V3Zn (Cmmm); r2SCAN meta-GGA; wavelength (dip in reflectance) 430 nm; reflectance (dip in reflectance) 51 %
Ti2Pd3Au4 (C2/m); r2SCAN meta-GGA; wavelength (dip in reflectance) 690 nm; reflectance (dip in reflectance) 53 %
Sr2ThHfP4 (P2/m); r2SCAN+rVV10; wavelength (dip in reflectance) 420 nm; reflectance (dip in reflectance) 28 %
IrNiTiMg (F-43m); r2SCAN meta-GGA; wavelength (dip in reflectance) 530 nm; reflectance (dip in reflectance) 45 %
RuNiZr2 (P4/mmm); r2SCAN meta-GGA; wavelength (dip in reflectance) 440 nm; reflectance (dip in reflectance) 43 %
Ti3N2 (R-3c); r2SCAN meta-GGA; wavelength (dip in reflectance) 460 nm; reflectance (dip in reflectance) 43 %
Ag2BaSbTe4 (I222); r2SCAN+rVV10; wavelength (dip in reflectance) 510 nm; reflectance (dip in reflectance) 29 %
ZrSb (P213); r2SCAN meta-GGA; wavelength (dip in reflectance) 420 nm; reflectance (dip in reflectance) 42 %
AlZnCu2Pt2Ti2 (P-4m2); r2SCAN meta-GGA; wavelength (dip in reflectance) 420 nm; reflectance (dip in reflectance) 38 %
bcc V; r2SCAN meta-GGA; wavelength (dip in reflectance) 740 nm; reflectance (dip in reflectance) 45 %
V3WMn2 (P4/mmm); r2SCAN meta-GGA; wavelength (dip in reflectance) 480 nm; reflectance (dip in reflectance) 52 %
HoTiGe (P4/nmm); r2SCAN meta-GGA; wavelength (dip in reflectance) 720 nm; reflectance (dip in reflectance) 41 %
AgNaCl3 (R-3c); r2SCAN meta-GGA; wavelength (dip in reflectance) 390 nm; reflectance (dip in reflectance) 0.0 %
Bi2Sn3AuSr3 (P-62m); r2SCAN+rVV10; wavelength (dip in reflectance) 740 nm; reflectance (dip in reflectance) 44 %
Al5Ag3Ba (Cmcm); r2SCAN meta-GGA; wavelength (dip in reflectance) 690 nm; reflectance (dip in reflectance) 57 %
Au4PdBa2Ge3 (P-4m2); r2SCAN meta-GGA; wavelength (dip in reflectance) 690 nm; reflectance (dip in reflectance) 44 %
ordered Sr0.5Ca0.5PdGa (P-3m1); r2SCAN meta-GGA; wavelength (dip in reflectance) 600 nm; reflectance (dip in reflectance) 64 %
GaRhCrTi (F-43m); r2SCAN meta-GGA; wavelength (dip in reflectance) 470 nm; reflectance (dip in reflectance) 50 %
Ga2AuMg2 (C2/m); r2SCAN meta-GGA; wavelength (dip in reflectance) 630 nm; reflectance (dip in reflectance) 64 %
Ga6IrMg2 (P-3m1); r2SCAN meta-GGA; wavelength (dip in reflectance) 460 nm; reflectance (dip in reflectance) 55 %
AlRu5Si4 (P4/mmm); r2SCAN meta-GGA; wavelength (dip in reflectance) 690 nm; reflectance (dip in reflectance) 31 %
PdYB4 (I4/mmm); r2SCAN meta-GGA; wavelength (dip in reflectance) 440 nm; reflectance (dip in reflectance) 36 %
AlPd2La2 (C2/c); r2SCAN meta-GGA; wavelength (dip in reflectance) 400 nm; reflectance (dip in reflectance) 38 %
Ba2GaAl2 (C2/m); r2SCAN meta-GGA; wavelength (dip in reflectance) 550 nm; reflectance (dip in reflectance) 41 %